According to rVV10, MoNi2Si2 (space group P4/mbm) has a density of states within about 0.2 eV of the Fermi level of 0.155 states/eV per atom.
At the hybrid DFT (HSE06) level, a (110) film of Ca3SnSe4 (about 12 Å thick ({100} on the underlying cubic axes), with Zn for the outermost Ca) shows an electron affinity of 4.99 eV.
At the hybrid DFT (HSE06) level, Bi substituting for Sb in Hf6InSb (space group Pm-3) (1 in 4) (remark: doubtful: it includes the strain energy of another functional's geometry) shows a substitution energy of 0.83 eV.
According to DFT (r2SCAN), MgCd2Se3 (space group Imm2) has a formation energy of -0.99 eV/atom.